Computed values

1. SrPu$_{2}$O$_{4}$ (No. 62): r²SCAN enthalpy of formation -3.28 eV atom⁻¹
2. VSe2 (Pnnm): r2SCAN+rVV10 enthalpy of formation -0.82 eV atom⁻¹
3. Cs$_{2}$K$_{2}$ZnAl$_{3}$Si$_{4}$ (No. 35): r²SCAN enthalpy of formation -0.08 eV atom⁻¹
4. NbO(PO4) (Pna21): r²SCAN enthalpy of formation -2.69 eV atom⁻¹